formula, symmetry, system, functional, remark, result
tetragonal MoV7, "P4/mmm, #123", -, PET-OMAD-S (machine-learned potential), -, lowest q = 0 optical phonon frequency ν_opt (minus sign if imaginary) 129.7 cm⁻¹
tetragonal Al2Rh4FeHg, "P4/mmm, #123", -, DFT-HSE06, -, lowest q = 0 optical phonon frequency ν_opt (minus sign if imaginary) 107.3 cm⁻¹
YTiTaO6, P-31c, -, SOGGA11, -, lowest q = 0 optical phonon frequency ν_opt (minus sign if imaginary) 30.55 cm⁻¹
trigonal Al3Co5, "P3m1, #156", -, PET-OMat-S (machine-learned potential), -, lowest q = 0 optical phonon frequency ν_opt (minus sign if imaginary) 57.93 cm⁻¹
monoclinic GaRuO4, "P21/c, #14", -, MACE-MPA-0 (machine-learned potential), -, lowest q = 0 optical phonon frequency ν_opt (minus sign if imaginary) 115.7 cm⁻¹
trigonal Sn3SeTe2, "P-3m1, #164", +0.5% uniaxial strain along [0001], DFT-r2SCAN, -, lowest q = 0 optical phonon frequency ν_opt (minus sign if imaginary) -63.39 cm⁻¹
cubic WCoPb2O6, "Fm-3m, #225", -, PET-OMat-S (machine-learned potential), -, lowest q = 0 optical phonon frequency ν_opt (minus sign if imaginary) -121.9 cm⁻¹
tetragonal ZnNa2SiSe4, "I-4, #82", -, DFT-PBEsol, -, lowest q = 0 optical phonon frequency ν_opt (minus sign if imaginary) 46.56 cm⁻¹
trigonal Al2V3HfC2, "P3m1, #156", -, PET-OMAD-S (machine-learned potential), -, lowest q = 0 optical phonon frequency ν_opt (minus sign if imaginary) 83.00 cm⁻¹
monoclinic ordered Tl2Cd0.5Hg0.5S2, "P2/m, #10", -, DFT-PBEsol, -, lowest q = 0 optical phonon frequency ν_opt (minus sign if imaginary) 13.18 cm⁻¹; strong-absorption onset (α = 10 μm⁻¹) 1.716 eV; reflectance R at λ = 589 nm 40.70 %; optical constant n at 589 nm 4.294; extinction coefficient at 589 nm 0.968; optical constant n at 193 nm 1.059
trigonal Ru2CaBa3Se9, "P-3m1, #164", -, MACE-MPA-0 (machine-learned potential), -, lowest q = 0 optical phonon frequency ν_opt (minus sign if imaginary) -97.81 cm⁻¹
SnSe, -, "two-dimensional structure, +1.5% biaxial strain in its plane", DFT (LDA), -, lowest q = 0 optical phonon frequency ν_opt (minus sign if imaginary) 36.29 cm⁻¹
tetragonal AlHf2, "I4/mmm, #139", -, DFT-HSE06, -, lowest q = 0 optical phonon frequency ν_opt (minus sign if imaginary) 131.2 cm⁻¹
hexagonal ordered SrZnGe0.5Sn0.5, "P-6m2, #187", -, PET-OMat-S (machine-learned potential), -, lowest q = 0 optical phonon frequency ν_opt (minus sign if imaginary) 38.79 cm⁻¹
Li2HgGeS3Se, Cm, -, PET-OMAD-S (machine-learned potential), -, lowest q = 0 optical phonon frequency ν_opt (minus sign if imaginary) 47.05 cm⁻¹
tetragonal Ru5Rh4, "I4/mmm, #139", -, PET-OMat-S (machine-learned potential), -, lowest q = 0 optical phonon frequency ν_opt (minus sign if imaginary) 144.0 cm⁻¹
trigonal PoPBr, "P3m1, #156", -, PET-MAD-S 1.6+D3(BJ) (machine-learned potential), -, lowest q = 0 optical phonon frequency ν_opt (minus sign if imaginary) 83.16 cm⁻¹
hexagonal In3PdIrNb3, "P-6, #174", -, SevenNet-l3i5 (machine-learned potential), -, lowest q = 0 optical phonon frequency ν_opt (minus sign if imaginary) -34.21 cm⁻¹
cubic Ti2Sc2O7, "Fd-3m, #227", -, rigid-ion Morse (force field), -, lowest q = 0 optical phonon frequency ν_opt (minus sign if imaginary) -119.6 cm⁻¹
tetragonal Zr4N2O5, "I4cm, #108", -, DFT-r2SCAN, -, lowest q = 0 optical phonon frequency ν_opt (minus sign if imaginary) 129.2 cm⁻¹; mean electronic dielectric constant ε_∞ 5.976; static refractive index n(0) averaged over directions 2.445; n_e − n_o -0.002
triclinic PbAg2CaSSe3, "P1, #1", -, MACE-MPA-0 (machine-learned potential), -, lowest q = 0 optical phonon frequency ν_opt (minus sign if imaginary) 33.48 cm⁻¹
monoclinic InAu6Ti, "C2/m, #12", -, PET-OMAD-S (machine-learned potential), -, lowest q = 0 optical phonon frequency ν_opt (minus sign if imaginary) 50.66 cm⁻¹
hexagonal GaRuV, "P63/mmc, #194", -, PET-OMat-S (machine-learned potential), -, lowest q = 0 optical phonon frequency ν_opt (minus sign if imaginary) -107.4 cm⁻¹
monoclinic HfAl5N6, "C2/m, #12", -, PET-OMat-S (machine-learned potential), -, lowest q = 0 optical phonon frequency ν_opt (minus sign if imaginary) 172.6 cm⁻¹
W4PdGaS8, F-43m, -, PET-OMat-S (machine-learned potential), -, lowest q = 0 optical phonon frequency ν_opt (minus sign if imaginary) 34.32 cm⁻¹
rhombohedral Co17La2, "R-3m, #166", -, DFT-PBEsol, -, lowest q = 0 optical phonon frequency ν_opt (minus sign if imaginary) 84.66 cm⁻¹
monoclinic AsFBr2, "Cm, #8", -, rev-vdW-DF2, -, lowest q = 0 optical phonon frequency ν_opt (minus sign if imaginary) 35.31 cm⁻¹
orthorhombic Co2YB2, "Fddd, #70", -, DFT-PBEsol, -, lowest q = 0 optical phonon frequency ν_opt (minus sign if imaginary) 118.0 cm⁻¹
ZrCrAl6, P4/mmm, -, DFT-r2SCAN, doubtful, lowest q = 0 optical phonon frequency ν_opt (minus sign if imaginary) 151.7 cm⁻¹
Co2NiGe, P4/mmm, -, DFT-PBEsol, doubtful: it relaxed to a cell whose proportions differ from the given one's by over 8%, lowest q = 0 optical phonon frequency ν_opt (minus sign if imaginary) 157.0 cm⁻¹
monoclinic Pd4Os3, "C2/m, #12", -, PET-OMat-S (machine-learned potential), -, lowest q = 0 optical phonon frequency ν_opt (minus sign if imaginary) 63.02 cm⁻¹
monoclinic ordered Hg0.6Zn0.4S, "Cm, #8", -, PET-OMat-S (machine-learned potential), -, lowest q = 0 optical phonon frequency ν_opt (minus sign if imaginary) 27.71 cm⁻¹